Q: What does LDA give for substitutional Cd on the Zr site (CdZr) in tetragonal ZrNi2Si2 (#139) (sublattice concentration 1/5)?
A: The electronic density of states near the Fermi level (within about 0.4 eV) is 0.546 states/eV per atom.

Task: estimate the r2SCAN+SOC result for Sr3SbO6 (R-3).
Answer: electronic density of states near the Fermi level (within about 0.4 eV) 0.840 states/eV per atom

Q: What does MACE-MPA-0 (machine-learned potential) give for tetragonal Mn4CuAl5 (#123)?
A: The elastic stiffness c44 is 103.5 GPa, the Hill-averaged Poisson ratio is 0.295, the longitudinal wave velocity of the polycrystalline aggregate is 6.465 km s⁻¹, the S-wave velocity of the polycrystalline material is 3.488 km s⁻¹ and the elastic-constant Debye temperature T_D is 489.7 K.

Q: What does HSE06 give for Zr substituting for Zn in ilmenite-type ZnGeO3 (R-3) (1 in 8) (remark: doubtful: it includes the strain energy of another functional's geometry)?
A: The substitutional energy is -1.80 eV.

Task: estimate the r²SCAN result for SrPt2GaGe (P4/nmm).
Answer: unit-cell edge length a 4.359 Å, c lattice constant 10.38 Å, density 10.44 g/cm3, mean distance to the closest neighbouring atom 2.698 Å and shortest nearest-neighbor distance 2.532 Å

Task: estimate the HSE06 result for a neutral missing O atom (Va_O) (site 3 of 4) in monoclinic ScAgV2O7 (#5) (cell size N_atoms = 33).
Answer: calculated HOMO-LUMO gap 1.552 eV, total spin magnetic moment of the cell 2 Bohr magnetons and highest spin moment of any atom 0.757 Bohr magnetons

Task: estimate the PBEsol result for a neutral Sr vacancy (14-fold site) in Sr3Ag2 (R-3) (30-atom cell, Ag-rich).
Answer: formation enthalpy 0.71 eV

Q: What does HSE06 give for monoclinic Y2Zr2N3 (#12)?
A: The electronic density of states near the Fermi level (within about 0.4 eV) is 0.292 states/eV per atom.